{"compound": "GdMn2Si2(100) surface", "space_group": "I4/mmm", "system": "d_slab = 3.9 Å", "method": "DFT (PBEsol)", "work function [eV]": 4.15}